PBEsol on HSE06 geometries predicts that the strontium-copper pair (Sr_Hf–Cu_i) in monoclinic hafnium dioxide (charge +2, spin 1/2, about C1 symmetry, nucleus: Sr with 7 O at 2.28 to 2.53 Å, part of the defect, 2.37 Å from the atom with the most spin) (remark: the isotropic part lacks core polarization) has a ⁸⁷Sr Fermi contact constant a of -13.6 MHz and a b(⁸⁷Sr) (hyperfine convention A∥ = a + 2b) of -5.99 MHz.